We ran PBEsol on LiAsSe2 [Cc] and found that its smallest separation between any lithium atom and another atom is 2.688 angstrom.